Task: estimate the GW (G0W0 from r2SCAN) result for Hg2Mg4SeTe5 (P3m1) (under uniaxial strain of +0.8% in the [11-20] direction).
Answer: computed band gap 0.77 eV